r2SCAN predicts that monoclinic CaIrZnAl (C2/m, #12) has a magnitude of CQ(Ir) of 94.0 MHz and an Ir NQR frequency ν_NQR (highest line) of 47.0 MHz.